DFT results

Within r2SCAN+rVV10, a-Ta₁₀.₁Zr₉.₈Hf₇.₉Si₃.₈O₆₈.₄ (remark: a learned potential made the glass; this method failed its lab check; its conductivities tend to be low) is found to have an Allen–Feldman thermal conductivity κAF at 300 K of 0.726 W/m·K and a thermal diffusivity at 300 K of 0.320 mm²/s. Within a learned potential, a-GeSbTe (atomic ratio Ge:Sb:Te = 12:7:81) is found to have a density ρ of 5.627 g/cc, a number density n of 28.098 atoms/nm³ and a ⟨CN⟩ of 2.657. Within r2SCAN+rVV10, amorphous In70Mg20Sn10 oxide (remark: a learned potential made the glass) is found to have a clamped-ion relative permittivity of 4.18 and a static dielectric constant of 14.9. Within r2SCAN with HSE06's shift, amorphous Sb13P11Te76 (remark: a learned potential made the glass; this method failed a lab check: Tauc gap, between like materials) is found to have a calculated Tauc optical gap of 0.447 eV. a-In₃₀.₈Zr₄.₆Hf₃.₁O₆₁.₅ was studied in r2SCAN+rVV10 (remark: a learned potential made the glass), where its amorphous limit of thermal conductivity (Cahill–Pohl) at 300 K equals 0.89 W/m·K, its Cahill-Pohl minimum thermal conductivity at high temperature equals 0.99 W/m·K, its longitudinal sound velocity vl equals 4.98 km/s and its transverse speed of sound equals 2.47 km/s. Within r2SCAN+rVV10, melt-quenched amorphous Si-La-Ba-K-O (cation ratio Si:La:Ba:K = 75:11:8:6) (remark: a learned potential made the glass) is found to have a clamped-ion relative permittivity of 2.52 and a static dielectric constant of 7.72. Within r2SCAN+rVV10, a-GaGeTeSe (atomic ratio Ga:Ge:Te:Se = 14:29:17:40) (remark: a learned potential made the glass; this method failed its lab check; its conductivities tend to be low) is found to have an Allen–Feldman thermal conductivity κAF at 300 K of 0.182 W/m·K and a thermal diffusivity at 300 K of 0.131 mm²/s. amorphous Al74Hf26 oxide was studied in r2SCAN with HSE06's shift (remark: a learned potential made the glass), where its calculated Tauc optical gap equals 5.864 eV and its refractive index n at λ = 633 nm equals 1.802.